crystal; symmetry; case; method; remark; formation energy E_f [eV]
RhCu5; Cmmm, #65; V_Rh^{0}, 36-atom cell, Cu-rich growth conditions; DFT-HSE06; doubtful: it includes the strain energy of another functional's geometry; 0.9
Rb6AlSb3; P21/m, #11; V_Sb^{0} (8-fold site), 40-atom supercell, referenced to the pure elements; DFT-HSE06; doubtful: it includes the strain energy of another functional's geometry; 2.7